Calculated properties

MoTlOF2 (space group P4/mmm, tetragonal) (Pmmm site ordering) was studied in BLYP, where its computed bandgap equals 0.00 eV.
Within DFT-LDA, Hf3Fe4Sn (space group R-3m) (remark: doubtful: it includes the strain energy of another functional's geometry) is found to have a formation energy from the elements of -0.36 eV per atom.
Zr2Sn (space group P63/mmc) was studied in OFR2, where its ΔE (vs. I4/mcm phase) equals -41.04 meV/atom.
AgCuAuI2Br2 (space group Aem2, orthorhombic) was studied in r²SCAN, where its formation energy from the elements equals -0.33 eV per atom.